Simulation summary

DFT-HSE06 predicts that RbTl2GaF6 (space group Fm-3m) has a calculated energy band gap of 6.0 eV.